Simulation summary

scalar-relativistic PBE0 gives an isolated system of one neutral cesium atom and one neutral lanthanum atom (lowest-energy spin-unrestricted solution found) (remark: unlike r2SCAN's) a net number of unpaired spins (0.35 Å apart) of 2, a net number of unpaired spins (0.45 Å apart) of 0.00, a net number of unpaired spins (0.7 Å apart) of 2, a net number of unpaired spins (1.3 Å apart) of 2, a net number of unpaired spins (1.4 Å apart) of 6 and a net number of unpaired spins (1.6 Å apart) of 2.
scalar-relativistic ωB97M-V gives an isolated system of one neutral helium atom and one neutral zirconium atom (lowest-energy spin-unrestricted solution found) (remark: unlike r2SCAN's) a net number of unpaired spins (0.1 Å apart) of 4, a net number of unpaired spins (0.2 Å apart) of 4, a net number of unpaired spins (0.25 Å apart) of 4, a net number of unpaired spins (0.5 Å apart) of 2, a net number of unpaired spins (0.6 Å apart) of 2 and a net number of unpaired spins (1.1 Å apart) of 2.
scalar-relativistic Hartree-Fock predicts that an isolated system of one neutral nitrogen atom and one neutral cadmium atom (lowest-energy spin-unrestricted solution found) (remark: unlike r2SCAN's) has a net number of unpaired spins (1.6 Å apart) of 3.
scalar-relativistic r2SCAN predicts that an isolated system of one neutral beryllium atom and one neutral cesium atom (lowest-energy spin-unrestricted solution found) has a net number of unpaired spins (2.6 Å apart) of 1, a net number of unpaired spins (2.8 Å apart) of 1, a net number of unpaired spins (3 Å apart) of 1 and a net number of unpaired spins (3.25 Å apart) of 1.
scalar-relativistic Hartree-Fock predicts that an isolated system of one neutral technetium atom and one neutral iridium atom (lowest-energy spin-unrestricted solution found) (remark: unlike r2SCAN's) has a net number of unpaired spins (0.35 Å apart) of 2, a net number of unpaired spins (0.4 Å apart) of 4, a net number of unpaired spins (0.45 Å apart) of 4, a net number of unpaired spins (0.8 Å apart) of 6, a net number of unpaired spins (0.9 Å apart) of 6 and a net number of unpaired spins (1 Å apart) of 6.
scalar-relativistic r2SCAN gives an isolated system of one neutral zinc atom and one neutral lead atom (lowest-energy spin-unrestricted solution found) a net number of unpaired spins (1 Å apart) of 2, a net number of unpaired spins (1.1 Å apart) of 2, a net number of unpaired spins (1.2 Å apart) of 2, a net number of unpaired spins (1.3 Å apart) of 2, a net number of unpaired spins (1.4 Å apart) of 2 and a net number of unpaired spins (1.5 Å apart) of 2.
scalar-relativistic LDA predicts that an isolated system of one neutral potassium atom and one neutral manganese atom (lowest-energy spin-unrestricted solution found) (remark: unlike r2SCAN's) has a net number of unpaired spins (1.2 Å apart) of 2, a net number of unpaired spins (1.3 Å apart) of 2, a net number of unpaired spins (1.4 Å apart) of 2, a net number of unpaired spins (1.6 Å apart) of 2 and a net number of unpaired spins (3.25 Å apart) of 4.
scalar-relativistic MP2 gives an isolated system of one neutral molybdenum atom and one neutral ruthenium atom (lowest-energy spin-unrestricted solution found) (remark: less sure, as one determinant describes the pair poorly; unlike r2SCAN's) a net number of unpaired spins (1.1 Å apart) of 2, a net number of unpaired spins (1.6 Å apart) of 0.00 and a net number of unpaired spins (1.8 Å apart) of 0.00.